{"formula": "monoclinic Al₆AsSb₅", "sg": "C2", "case": "Sn_Sb (site 2 of 3), 1 in 20", "xc": "MACE-MPA-0 (machine-learned potential)", "ΔE_sub [eV]": 0.75}
{"formula": "Sr2Ti3O8", "sg": "C2/m", "case": "In substituting for Ti (site 2 of 2), 1 in 6", "xc": "r2SCAN+D3(BJ)-ATM", "remark": "doubtful: it includes the strain energy of another functional's geometry", "ΔE_sub [eV]": 7.12}
{"formula": "monoclinic Mo₃S₂SeTe₃", "sg": "Cm", "case": "Fe_Mo (next to 1 S, 2 Se and 3 Te), 1 in 15", "xc": "HSE06", "remark": "doubtful: it includes the strain energy of another functional's geometry", "ΔE_sub [eV]": 2.59}
{"formula": "monoclinic Zn₄Ag₅Au₂", "sg": "C2/m", "case": "Ga_Zn (next to 7 Ag, 2 Au and 3 Zn), 1 in 12", "xc": "SevenNet-l3i5 (machine-learned potential)", "ΔE_sub [eV]": 0.10}
{"formula": "TiO2-II", "sg": "Pbcn", "case": "K substituting for Ti, 1 in 8", "xc": "PBEsol", "remark": "doubtful", "ΔE_sub [eV]": 11.21}
{"formula": "tetragonal ZnK₃F₆", "sg": "I4/m", "case": "Ba_K (8-fold site), 1 in 9", "xc": "PET-MAD-S 1.6 (machine-learned potential)", "ΔE_sub [eV]": -5.83}
{"formula": "SrCl4", "sg": "P-1", "case": "Te substituting for Cl (site 3 of 4), 1 in 24", "xc": "WC", "ΔE_sub [eV]": 1.02}
{"formula": "Mo2Se3Te", "sg": "P-6m2", "case": "Cl substituting for Te, 1 in 6", "xc": "rev-vdW-DF2", "ΔE_sub [eV]": -0.38}
{"formula": "AlB2-type ScB2", "sg": "P6/mmm", "case": "Lu substituting for Sc, 1 in 18", "xc": "HSE06", "ΔE_sub [eV]": 0.75}
{"formula": "orthorhombic ScNaP₂S₆", "sg": "Fdd2", "case": "I_S (site 2 of 3), 1 in 24", "xc": "SOGGA", "remark": "doubtful: it includes the strain energy of another functional's geometry", "ΔE_sub [eV]": 1.03}
{"formula": "damiaoite (In₂Pt)", "case": "Na_In, 1 in 16", "xc": "SCAN", "remark": "doubtful: it includes the strain energy of another functional's geometry", "ΔE_sub [eV]": 0.53}
{"formula": "rhombohedral Ga₂ZnAuSc₄", "sg": "R3̄m", "case": "Li_Zn, 1 in 4", "xc": "PBEsol", "ΔE_sub [eV]": 0.44}
{"formula": "rocksalt hafnium mononitride", "sg": "Fm3̄m", "case": "Ga_Hf, 1 in 16", "xc": "r2SCAN-L", "remark": "doubtful: it includes the strain energy of another functional's geometry", "ΔE_sub [eV]": 4.31}
{"formula": "tetragonal GaRh₅Mg₂B₂", "sg": "P4/mbm", "case": "Cd_Ga, 1 in 4", "xc": "SevenNet-0 (machine-learned potential)", "ΔE_sub [eV]": 1.79}
{"formula": "tetragonal Ru₂SrBGe₂", "sg": "P4/mmm", "case": "Ba_Sr, 1 in 4", "xc": "MS-PBEl", "remark": "doubtful: it includes the strain energy of another functional's geometry", "ΔE_sub [eV]": 0.27}
{"formula": "orthorhombic GaLi₃Cs₂O₄", "sg": "Ibam", "case": "Na_Li (site 2 of 2), 1 in 12", "xc": "r2SCAN", "ΔE_sub [eV]": 1.11}
{"formula": "Cu2WO5", "sg": "C2/m", "case": "S substituting for O (4-fold site), 1 in 20", "xc": "r2SCAN", "remark": "doubtful", "ΔE_sub [eV]": 1.60}
{"formula": "tetragonal Sn₄Pd₃IrCa₂", "sg": "P4̄m2", "case": "Pb_Sn (site 1 of 3), 1 in 16", "xc": "PET-OMat-S (machine-learned potential)", "ΔE_sub [eV]": 0.64}
{"formula": "monoclinic Zn₂Hg₄Se₃Te₃", "sg": "Pm", "case": "As_Se (site 1 of 3), 1 in 6", "xc": "SCAN+rVV10", "remark": "doubtful: it includes the strain energy of another functional's geometry", "ΔE_sub [eV]": 0.99}
{"formula": "orthorhombic PbCuLuSe₃", "sg": "Cmcm", "case": "Cd_Lu, 1 in 6", "xc": "PBEsol", "ΔE_sub [eV]": 4.16}
{"formula": "tetragonal Cu₅AgP", "sg": "P4/mmm", "case": "Te_P, 1 in 4", "xc": "PBEsol", "ΔE_sub [eV]": 1.57}
{"formula": "trigonal Hf₃STe₅", "sg": "P3m1", "case": "As_Te (site 5 of 5), 1 in 20", "xc": "PET-OMat-S (machine-learned potential)", "remark": "doubtful: it includes the strain energy of another functional's geometry", "ΔE_sub [eV]": 0.99}
{"formula": "trigonal ZrHf₂Ba₃O₉", "sg": "P3̄m1", "case": "Cl_O (next to 1 Hf and 1 Zr), 1 in 18", "xc": "vdW-DF2", "remark": "doubtful: it includes the strain energy of another functional's geometry", "ΔE_sub [eV]": 4.38}
{"formula": "tetragonal AuCuRb₂Cl₂Br₄", "sg": "I4/mmm", "case": "Te_Br, 1 in 12", "xc": "PBEsol", "ΔE_sub [eV]": 1.96}